Computed values

Crystal & Symmetry & System & Theory & ε$_{zz}$ (z normal to the (0001) plane) [%] \\
\hline
Al$_4$AsGaSb$_4$ & R3m & -3% equibiaxial strain in (0001) & DFT (PBEsol) & 1.740 \\